First-principles data

We ran DFT (r2SCAN) on a 2D form of ruthenium triiodide (RuI3) (remark: doubtful) and found that its vacuum work function is 5.3 eV.

We ran DFT (r2SCAN) on RuCo2CuAl4 (100) (space group I4/mmm, no. 139) (7.9 Å film) and found that its vacuum work function is 4.9 eV.

We ran r²SCAN+SOC on CaPtGa2 (010) (space group Cmcm, no. 63) (15.1 Å film) and found that its vacuum work function is 2.8 eV.

We ran DFT (r2SCAN) on YScSi (100) (space group I4/mmm, no. 139) (6.3 Å film) and found that its vacuum work function is 3.3 eV.

We ran hybrid DFT (HSE06) on Mg5Ag4Cu (110) (space group P4/mmm, no. 123) (9.1 Å film) and found that its vacuum work function is 4.0 eV.

When the (11-20) surface of Sr2CuSi (space group R3m) (4.2 Å film) is calculated with hybrid DFT (HSE06), the vacuum work function is 2.7 eV.

When Nb2Co3Cu (110) (space group Ama2, no. 40) (8.5 Å film) is calculated with HSE12s, the vacuum work function is 3.8 eV.

When Zr4BTe4 (010) (space group C2/m, no. 12) (5.6 Å film) is calculated with DFT (r2SCAN), the vacuum work function is 4.1 eV.

We ran DFT (PBEsol) on Ca2YGa6 (10-10) (space group P6/mmm, no. 191) (19.0 Å film) and found that its vacuum work function is 4.1 eV.

When HfNb2Sn (010) (space group P21/m, no. 11) (5.4 Å film) is calculated with hybrid DFT (HSE06), the vacuum work function is 3.8 eV.

When a (110)-oriented film of RhPtPd2Ga2 (about 7 Å thick (on the ordered crystal's own axes), with In for the outermost Ga) is calculated with hybrid DFT (HSE06), the vacuum work function is 4.4 eV.

We ran HSE12 on the (11-20) surface of In2CoNiSb2 (space group R3m) (4.3 Å film) and found that its vacuum work function is 4.4 eV.

When Ca2Pd2Bi (010) (space group C2/c, no. 15) (8.5 Å film) is calculated with DFT (PBEsol), the vacuum work function is 3.5 eV.

When Sc2Se (100) (space group Pnma, no. 62) (14.4 Å film) is calculated with r²SCAN+D3(BJ)-ATM, the vacuum work function is 3.5 eV.

When SrLaGe4 (100) (space group I-4m2, no. 119) (6.7 Å film) is calculated with hybrid DFT (HSE06), the vacuum work function is 3.5 eV.

When LaY2In (100) (space group I-4m2, no. 119) (7.1 Å film) is calculated with r²SCAN+SOC, the vacuum work function is 3.1 eV.